Calculated properties

a-In-Ga-O (cation ratio In:Ga = 1:5), O atom (bonded to 3 Ga; 3.18 Å from the defect) at an O vacancy (charge +2; the missing O was bonded to 3 Ga; nearest metals Ga at 2.1 Å, Ga at 2.5 Å, Ga at 2.8 Å, Ga at 3.1 Å and Ga at 3.2 Å)
functional: DFT (r2SCAN)
remark: such values missed their lab check; a learned potential made the glass
¹⁷O NMR quadrupolar coupling parameter C_Q: 5.30 MHz
η_Q: 0.46

a-In-Zn-O (cation ratio In:Zn = 1:1), O atom (bonded to 2 In and 3 Zn; 3.18 Å from the defect) at an O vacancy with one H 2.2 Å away (charge -1; as H on metal; the missing O was bonded to 2 In and 1 Zn; the metals nearest to the vacant site are In at 1.6 Å, In at 1.8 Å, Zn at 2.3 Å, In at 3.2 Å and In at 3.3 Å)
functional: LAK on r²SCAN geometries
remark: such values missed their lab check; a learned potential made the glass; the structure isn't a minimum in HSE06; it may ionize in a larger cell; metals trap two of the electrons, and in HSE06 such forms are almost never as stable as charge +1
¹⁷O NMR quadrupolar coupling parameter C_Q: -1.87 MHz

a-Ga-Zn-O (cation ratio Ga:Zn = 5:1), O atom (bonded to 4 Ga; 2.93 Å from the defect) at an O vacancy (charge 0; the missing O was bonded to 3 Ga; nearest metals Ga at 1.2 Å, Ga at 1.7 Å, Ga at 2.6 Å, Ga at 3.1 Å and Ga at 3.1 Å)
functional: DFT (r2SCAN)
remark: such values missed their lab check; a learned potential made the glass; includes a lasting rearrangement of the glass
¹⁷O NMR quadrupolar coupling parameter C_Q: 2.48 MHz
η_Q: 0.86

amorphous In-Ga oxide (In:Ga = 2:1), O atom (bonded to 3 In; 2.93 Å from the defect) at an O vacancy (charge 0; the missing O was bonded to 2 In and 1 Ga; nearest metals Ga at 1.6 Å, In at 2.0 Å, In at 2.6 Å, In at 3.1 Å and In at 3.4 Å)
functional: LAK on r²SCAN geometries
remark: such values missed their lab check; a learned potential made the glass
¹⁷O NMR quadrupolar coupling parameter C_Q: 3.52 MHz

a-In-Zn-O (cation ratio In:Zn = 2:1), O atom (bonded to 3 In and 1 Zn at 2.04 to 2.17 Å) (the lower in coupling of 2 such), quenched structure 5, no defects
functional: LAK on r²SCAN geometries
remark: such values missed their lab check; a learned potential made the glass; the sign means little, as η is near 1
¹⁷O NMR quadrupolar coupling parameter C_Q: 0.83 MHz

a-In-Ga-O (cation ratio In:Ga = 1:2), O atom (bonded to 1 In and 2 Ga; 2.78 Å from the defect) at an O vacancy (charge 0; the missing O was bonded to 1 In and 3 Ga; nearest metals Ga at 1.6 Å, Ga at 1.7 Å, Ga at 2.3 Å, In at 2.7 Å and Ga at 3.2 Å)
functional: HSE06 on r²SCAN geometries
remark: such values missed their lab check; a learned potential made the glass
¹⁷O NMR quadrupolar coupling parameter C_Q: 5.76 MHz

In-Ga-Zn oxide (amorphous, 1:4:1 metal atomic ratio), O atom (bonded to 1 In and 2 Ga; 2.58 Å from the defect) at interstitial H (charge -1; as H on metal; nearest metals Ga at 1.5 Å, Ga at 2.6 Å, Ga at 2.6 Å, In at 2.9 Å and Zn at 3.2 Å)
functional: LAK on r²SCAN geometries
remark: such values missed their lab check; a learned potential made the glass; usually not the lowest form at this charge; includes a lasting rearrangement of the glass
¹⁷O NMR quadrupolar coupling parameter C_Q: 4.93 MHz

amorphous In-Ga-Zn oxide (In:Ga:Zn = 2:1:3), O atom (bonded to 2 In and 2 Zn; to 1 In and 2 Zn without the defect; 2.90 Å from the defect) at interstitial H (charge -1; as H on metal; nearest metals Zn at 1.7 Å, In at 1.9 Å, Zn at 2.9 Å, Zn at 3.4 Å and Ga at 3.5 Å)
functional: HSE06 on r²SCAN geometries
remark: such values missed their lab check; a learned potential made the glass; usually not the lowest form at this charge; includes a lasting rearrangement of the glass
¹⁷O NMR quadrupolar coupling parameter C_Q: 1.77 MHz

In-Ga-Zn oxide (amorphous, 3:1:1 metal atomic ratio), O atom (bonded to 2 In and 1 Ga; 2.66 Å from the defect) at an O vacancy (charge 0; the missing O was bonded to 2 In, 1 Ga and 1 Zn; nearest metals Ga at 1.4 Å, In at 2.0 Å, In at 2.2 Å, Zn at 2.6 Å and Ga at 3.2 Å)
functional: HSE06 on r²SCAN geometries
remark: such values missed their lab check; a learned potential made the glass; it may ionize in a larger cell
¹⁷O NMR quadrupolar coupling parameter C_Q: 5.64 MHz

In-Ga-Zn oxide (amorphous, 2:1:2 metal atomic ratio), O atom (bonded to 1 In, 1 Ga and 2 Zn at 1.90 to 2.46 Å), quenched structure 7, no defects
functional: LAK on r²SCAN geometries
remark: such values missed their lab check; a learned potential made the glass
¹⁷O NMR quadrupolar coupling parameter C_Q: 4.36 MHz

In-Ga-Zn oxide (amorphous, 2:1:1 metal atomic ratio), O atom (bonded to 2 In and 1 Ga; 3.00 Å from the defect) at interstitial H (charge -1; as H on metal; nearest metals In at 1.8 Å, In at 2.7 Å, Zn at 2.8 Å, Zn at 2.9 Å and Zn at 3.5 Å)
functional: HSE06 on r²SCAN geometries
remark: such values missed their lab check; a learned potential made the glass; usually not the lowest form at this charge
¹⁷O NMR quadrupolar coupling parameter C_Q: 4.85 MHz

amorphous In-Zn oxide (In:Zn = 1:5), O atom (bonded to 3 Zn; to 1 In and 3 Zn without the defect; 2.67 Å from the defect) at interstitial H (charge +1; as a hydroxyl; nearest metals Zn at 2.4 Å, Zn at 2.4 Å, Zn at 2.5 Å, Zn at 2.6 Å and Zn at 2.7 Å)
functional: DFT (r2SCAN)
remark: such values missed their lab check; a learned potential made the glass; includes a lasting rearrangement of the glass
¹⁷O NMR quadrupolar coupling parameter C_Q: 4.41 MHz
η_Q: 0.66

amorphous In-Ga-Zn oxide (In:Ga:Zn = 5:1:6), O atom (bonded to 2 In and 1 Ga; 2.95 Å from the defect) at an O vacancy (charge +2; the missing O was bonded to 2 In and 2 Zn; nearest metals Zn at 2.2 Å, In at 2.2 Å, Zn at 2.6 Å, In at 2.6 Å and Ga at 3.3 Å)
functional: HSE06 on r²SCAN geometries
remark: such values missed their lab check; a learned potential made the glass
¹⁷O NMR quadrupolar coupling parameter C_Q: 5.25 MHz

a-In-Ga-O (cation ratio In:Ga = 1:1), O atom (bonded to 2 In and 1 Ga; 3.95 Å from the defect) at an O vacancy holding one H (charge -1; as H on metal; the missing O was bonded to 1 In and 2 Ga; nearest metals Ga at 2.0 Å, Ga at 2.2 Å, In at 2.3 Å, In at 2.8 Å and In at 3.5 Å)
functional: HSE06 on r²SCAN geometries
remark: such values missed their lab check; a learned potential made the glass; metals trap two of the electrons, and in HSE06 such forms are almost never as stable as charge +1; includes a lasting rearrangement of the glass
¹⁷O NMR quadrupolar coupling parameter C_Q: 5.59 MHz

amorphous Ga-Zn oxide (Ga:Zn = 1:1), O atom (bonded to 1 Ga and 2 Zn; 2.82 Å from the defect) at an O vacancy holding two H (charge 0; as two H on metals; the missing O was bonded to 2 Ga and 1 Zn; nearest metals Ga at 1.7 Å, Ga at 2.9 Å, Ga at 3.1 Å, Zn at 3.6 Å and Ga at 3.7 Å)
functional: LAK on r²SCAN geometries
remark: such values missed their lab check; a learned potential made the glass; includes a lasting rearrangement of the glass
¹⁷O NMR quadrupolar coupling parameter C_Q: 4.90 MHz

In-Ga-Zn oxide (amorphous, 1:3:6 metal atomic ratio), O atom (bonded to 1 Ga and 3 Zn; 2.39 Å from the defect) at an O vacancy holding one H (charge -1; as H on metal; the missing O was bonded to 1 In, 1 Ga and 2 Zn; nearest metals Zn at 1.6 Å, Zn at 1.8 Å, Ga at 2.2 Å, In at 2.3 Å and Zn at 2.6 Å)
functional: LAK on r²SCAN geometries
remark: such values missed their lab check; a learned potential made the glass; it may ionize in a larger cell; metals trap two of the electrons, and in HSE06 such forms are almost never as stable as charge +1
¹⁷O NMR quadrupolar coupling parameter C_Q: 1.31 MHz

a-Ga-Zn-O (cation ratio Ga:Zn = 1:5), O atom (bonded to 1 Ga and 3 Zn at 1.82 to 2.38 Å), quenched structure 7, no defects
functional: LAK on r²SCAN geometries
remark: such values missed their lab check; a learned potential made the glass
¹⁷O NMR quadrupolar coupling parameter C_Q: 3.60 MHz

a-Ga-Zn-O (cation ratio Ga:Zn = 2:1), O atom (bonded to 2 Ga and 1 Zn; 3.02 Å from the defect) at an O vacancy with one H 4.1 Å away (charge -1; as H on metal; the missing O was bonded to 2 Ga and 1 Zn; the metals nearest to the vacant site are Zn at 1.3 Å, Ga at 1.4 Å, Ga at 2.5 Å, Ga at 3.3 Å and Ga at 3.7 Å)
functional: LAK on r²SCAN geometries
remark: such values missed their lab check; a learned potential made the glass; metals trap two of the electrons; includes a lasting rearrangement of the glass
¹⁷O NMR quadrupolar coupling parameter C_Q: 5.20 MHz

In-Ga-Zn oxide (amorphous, 4:1:1 metal atomic ratio), O atom (bonded to 3 In at 2.03 to 2.11 Å), quenched structure 7, no defects
functional: r²SCAN with semicore states
remark: such values missed their lab check; a learned potential made the glass
¹⁷O NMR quadrupolar coupling parameter C_Q: 4.69 MHz

amorphous In-Ga-Zn oxide (In:Ga:Zn = 1:2:1), O atom (bonded to 1 In and 2 Ga; 3.62 Å from the defect) at an O vacancy (charge +2; the missing O was bonded to 1 In, 1 Ga and 1 Zn; nearest metals Zn at 2.4 Å, Ga at 2.8 Å, In at 2.9 Å, Ga at 3.1 Å and Ga at 3.2 Å)
functional: LAK on r²SCAN geometries
remark: such values missed their lab check; a learned potential made the glass
¹⁷O NMR quadrupolar coupling parameter C_Q: 4.73 MHz

amorphous In-Zn oxide (In:Zn = 5:1), O atom (bonded to 4 In; 2.98 Å from the defect) at an O vacancy (charge 0; the missing O was bonded to 3 In; nearest metals In at 1.8 Å, In at 1.9 Å, In at 2.4 Å, Zn at 3.0 Å and In at 3.8 Å)
functional: HSE06 on r²SCAN geometries
remark: such values missed their lab check; a learned potential made the glass
¹⁷O NMR quadrupolar coupling parameter C_Q: 2.54 MHz

In-Ga-Zn oxide (amorphous, 1:1:2 metal atomic ratio), O atom (bonded to 1 In and 2 Ga; 2.58 Å from the defect) at an O vacancy (charge 0; the missing O was bonded to 1 In, 1 Ga and 2 Zn; nearest metals Ga at 1.6 Å, In at 1.6 Å, Zn at 2.7 Å, Zn at 2.9 Å and Ga at 3.1 Å)
functional: DFT (r2SCAN)
remark: such values missed their lab check; a learned potential made the glass
¹⁷O NMR quadrupolar coupling parameter C_Q: 6.15 MHz
η_Q: 0.35

In-Ga-Zn oxide (amorphous, 3:2:1 metal atomic ratio), O atom (bonded to 2 In and 1 Ga; 3.55 Å from the defect) at an O vacancy (charge +2; the missing O was bonded to 1 In and 2 Ga; nearest metals Ga at 1.7 Å, In at 2.3 Å, Ga at 2.9 Å, Ga at 3.0 Å and In at 3.5 Å)
functional: HSE06 on r²SCAN geometries
remark: such values missed their lab check; a learned potential made the glass
¹⁷O NMR quadrupolar coupling parameter C_Q: 6.09 MHz

amorphous In-Ga-Zn oxide (In:Ga:Zn = 3:1:2), O atom (bonded to 2 In, 1 Ga and 1 Zn; 3.68 Å from the defect) at interstitial H (charge +1; as a hydroxyl; nearest metals Zn at 2.3 Å, Zn at 2.5 Å, Zn at 2.8 Å, Ga at 3.1 Å and Zn at 3.1 Å)
functional: HSE06 on r²SCAN geometries
remark: such values missed their lab check; a learned potential made the glass
¹⁷O NMR quadrupolar coupling parameter C_Q: -2.94 MHz